First-principles data

monoclinic hafnium dioxide, complex formed by fluorine incorporated on the oxygen sublattice and lanthanum incorporated on the hafnium sublattice, charge -1, spin 1/2, on the O site with 3 Hf at a mean 2.08 Å, about C1 symmetry, nucleus: Hf with 7 O at 2.07 to 2.25 Å, 3.17 Å from the atom with the most spin
functional: r2SCAN on HSE06 geometries
remark: hardly checked against measurements for such a metal; this charge is never the stable one; the orbital term is left out, and may be large; the isotropic part lacks core polarization
isotropic component of the ¹⁷⁷Hf hyperfine tensor: -25.9 MHz
dipolar ¹⁷⁷Hf hyperfine coupling constant T (A∥ = a_iso + 2T): 5.55 MHz